Simulation summary

F on O's site in amorphous InGaZnO4 of low density (4.75 g/cm³), at an O site originally bonded to Ga at 1.86 Å, Ga at 1.89 Å, In at 2.23 Å | HISS (remark: a learned potential made the glass; not checked against measurements; one site in one model) | charge-state transition level (+1/-1) under the CBM: -0.18 eV